DFT results

According to r²SCAN+rVV10, YPdSb (Pnma) has a formation enthalpy of -1.17 eV atom⁻¹.